First-principles data

Task: estimate the HSE06 hybrid DFT result for MgK2SiTeSe3 (Cm).
Answer: computed smallest direct gap 3.149 eV, hole mass (harmonic mean over directions) 0.738 m_e and median energy of the optical transitions 6.419 eV

Task: estimate the HSE06 hybrid DFT result for CuInSeS (Cc) (P1 chemical order, 67% hetero-pairs) (remark: doubtful: it includes the strain energy of another functional's geometry).
Answer: energy relative to the Cc order 0.006 meV/atom

Task: estimate the HSE12 result for La6Bi3PS2 (C2/m).
Answer: volume 31.0 Å³ per atom

Q: What does PET-MAD-S 1.6+D3(BJ) (machine-learned potential) give for silver yttrium fluoride (AgYF4) (P4/mmm)?
A: The lowest optical phonon at the zone centre (negative if imaginary) is 100.8 cm⁻¹.

Q: What does r2SCAN meta-GGA give for the Hf-Rh-Ga-Al compound Hf2Rh2GaAl (P-6m2) (same cell size and shape as Ti2Rh2GaAl)?
A: The density of states within about 0.2 eV of the Fermi level is 0.444 states/eV per atom.

Q: What does mBEEF give for the Ti-Sn-Bi compound Ti6SnBi2 (P-62m) (same cell size and shape as Zr6SnBi2)?
A: The density of states within about 0.2 eV of the Fermi level is 1.024 states/eV per atom.

Task: estimate the HSE06 hybrid DFT result for strontium iron copper phosphide (Sr2FeCuP2) (P-6m2) (remark: not the ground state).
Answer: energy of formation -0.78 eV per atom

Task: estimate the DFT (PBEsol) result for KH2PO3S (Cm) (+2% isotropic strain within the (001) plane) (remark: without LO-TO splitting).
Answer: top optical phonon 2396 cm⁻¹

Q: What does r2SCAN meta-GGA give for cadmium tin selenide (Cd4SnSe5) (I4/mmm) (same cell size and shape as Cd4SnS5)?
A: The mean distance to the nearest neighbour is 2.729 Å and the mean distance from the Se site to its 6 nearest neighbours is 2.766 Å.

Task: estimate the HSE06 hybrid DFT result for cesium cadmium zinc fluoride (Cs2CdZnF6) (Fm-3m).
Answer: computed smallest direct gap 5.624 eV

Q: What does r2SCAN meta-GGA give for tantalum sulfide (TaS2) (P21/c)?
A: The density is 6.676 g/cm³, the mean distance to the nearest neighbour is 2.369 Å, the lattice constant a is 6.808 Å, the lattice constant b is 5.978 Å, the lattice constant c is 6.842 Å and the β of the conventional cell is 118.9 °.
When TaS2 (trigonal) is measured, the density is 7.16 g/cm³ (powder, x-ray diffraction).

Q: What does DFT (PBEsol) give for Be2SSe (I-42d) (-2% biaxial strain in the (100) plane)?
A: The volume is 15.1 Å³ per atom.